HSE06 on r2SCAN geometries gives an O atom (bonded to 2 Ga and 1 Zn; 2.72 Å from the defect) at interstitial H (charge +1; as a hydroxyl; nearest metals Ga at 2.3 Å, Zn at 2.4 Å, Zn at 2.7 Å, Zn at 2.7 Å and Ga at 3.2 Å) in non-crystalline In–Ga–Zn oxide with [In]:[Ga]:[Zn] = 1:3:2 (remark: such values missed their lab check; a learned potential made the glass) a ¹⁷O quadrupole coupling C_Q (eQV_zz/h) of 3.65 MHz. r²SCAN predicts that As on the Zn site in ZnO (charge +1, atom: O with 1 As at 1.84 Å and 3 Zn at 2.07 to 2.13 Å, 1.8 Å from the defect) has a ground-state q_Bader(O) of -1.23 e and an O Bader charge variation ΔQ with respect to the perfect lattice of 0.04 e. LAK on r2SCAN geometries predicts that an O atom (bonded to 2 In and 1 Zn; 2.02 Å from the defect) at interstitial H (charge +1; as a hydroxyl; nearest metals Zn at 2.4 Å, Zn at 2.4 Å, Zn at 2.4 Å, Ga at 2.4 Å and In at 2.7 Å) in low-density amorphous InGaZnO₄ (5.53 g/cm³) (remark: such values missed their lab check; a learned potential made the glass) has a ¹⁷O quadrupole coupling C_Q (eQV_zz/h) of 3.95 MHz. rev-vdW-DF2//r2SCAN+rVV10 gives the etch step (*Si)2(*SiH)SiCl + HCl(g) → (*Si)(*SiH)SiCl2 + *SiH (HCl breaking the Si-Si back bond) on Si(100)-(2×1) passivated with one H per dimer atom (two per dimer) (1.18 nm² cell) (remark: not checked against measurements) an initial-state adsorption energy E_ads (negative values indicate binding) of -0.19 eV.